First-principles data

Q: What does r2SCAN+rVV10 give for Cu3PbSn2 [R32, No. 155]?
A: The formation energy is 0.05 eV/atom.

Q: What does LAK give for Hf3In2Ru [P4/mmm, No. 123]?
A: The formation energy is -0.35 eV/atom.

Task: estimate the DFT-HSE06 result for Cd4SSe2Te [Cmmm, No. 65].
Answer: formation energy -0.51 eV/atom

Task: estimate the DFT-r2SCAN result for Ir3Rh3TaV2Zn3 [Imm2, No. 44].
Answer: formation energy -0.55 eV/atom

Task: estimate the PBEsol+D3(BJ) result for As3CsMg2Zn2 [Pmmm, No. 47].
Answer: formation energy -0.48 eV/atom

Task: estimate the DFT-HSE06 result for CrNb5 [Cmmm, No. 65].
Answer: formation energy 0.23 eV/atom

Q: What does DFT-PBEsol give for Fe2GeIn [Fm-3m, No. 225] (remark: not the ground state)?
A: The formation energy is 0.24 eV/atom.

Task: estimate the DFT-r2SCAN result for Ca2CdPt2 [Immm, No. 71].
Answer: formation energy -0.89 eV/atom

Q: What does DFT-r2SCAN give for Ir4Mg3Ta [P4/mmm, No. 123]?
A: The formation energy is -0.62 eV/atom.

Task: estimate the DFT-r2SCAN result for AsB2InSb2 [P3m1, No. 156].
Answer: formation energy 0.25 eV/atom

Task: estimate the SevenNet-l3i5 (machine-learned potential) result for Nb2CuSn [P4/mmm].
Answer: formation energy -0.07 eV/atom

Task: estimate the DFT-PBEsol result for Al5NiPt4 [P4/mmm, No. 123].
Answer: formation energy -0.88 eV/atom

Q: What does vdW-DF-cx give for Al3N2P [P31m] (remark: doubtful: it includes the strain energy of another functional's geometry)?
A: The formation energy is -1.07 eV/atom.

Task: estimate the DFT-HSE06 result for CoAg5 [P4/mmm].
Answer: formation energy 0.07 eV/atom

Task: estimate the r2SCAN+rVV10 result for CoIn5Y [P4/mmm, No. 123].
Answer: formation energy -0.33 eV/atom

Q: What does DFT-HSE06 give for Ge3PbSi3Sn [Pm, No. 6]?
A: The formation energy is 0.19 eV/atom.

Task: estimate the DFT-PBEsol result for Cl2I4Rb2Zr [C2/m, No. 12].
Answer: formation energy -1.60 eV/atom

Task: estimate the DFT-PBEsol result for AlCuMg [I4mm, No. 107].
Answer: formation energy -0.09 eV/atom

Task: estimate the SevenNet-l3i5 (machine-learned potential) result for F5KORb2Zr [I4mm, No. 107].
Answer: formation energy -3.12 eV/atom

Q: What does MACE-MPA-0 (machine-learned potential) give for MgRhCuGa [Pmmm]?
A: The formation energy is -0.42 eV/atom.

Task: estimate the MS0 result for Au2Cl3Na [I4/mmm, No. 139] (remark: doubtful: it relaxed to a cell whose proportions differ from the given one's by over 8%).
Answer: formation energy -0.47 eV/atom

Task: estimate the HSE06+D3(BJ) result for HfPt2S6 [R-3, No. 148].
Answer: formation energy -0.89 eV/atom

Q: What does revTPSS give for Al2MoTi3 [P-3m1, No. 164] (remark: doubtful: it includes the strain energy of another functional's geometry)?
A: The formation energy is -0.39 eV/atom.

Task: estimate the DFT-r2SCAN result for Fr2H3Rb [I4/mmm, No. 139].
Answer: formation energy -0.21 eV/atom

Task: estimate the DFT (LDA) result for MoS2Se6TiW2 [Pmm2, No. 25].
Answer: formation energy -0.80 eV/atom

Q: What does PET-OMAD-S+D3(BJ) (machine-learned potential) give for As2Rh2SSe [P2_1, No. 4]?
A: The formation energy is -0.69 eV/atom.

Task: estimate the PET-MAD-S 1.6 (machine-learned potential) result for Al4Ca2CuPd [Amm2, No. 38].
Answer: formation energy -0.53 eV/atom

Task: estimate the optB86b-vdW result for BiP2RbZn4 [R-3m, No. 166] (remark: doubtful: it includes the strain energy of another functional's geometry).
Answer: formation energy -0.18 eV/atom

Q: What does MS1 give for ordered Sn0.375Ge0.625 [P-43m, No. 215]?
A: The formation energy is 0.05 eV/atom.

Q: What does PET-OMat-S (machine-learned potential) give for CaLaGa4 [Imm2] (remark: doubtful: it relaxed to a cell whose proportions differ from the given one's by over 8%)?
A: The formation energy is -0.57 eV/atom.

Q: What does DFT-r2SCAN give for AlInO6TiZn [R3, No. 146]?
A: The formation energy is -2.55 eV/atom.

Q: What does PET-OMAD-S (machine-learned potential) give for CdHgSTe [Cm]?
A: The formation energy is -0.30 eV/atom.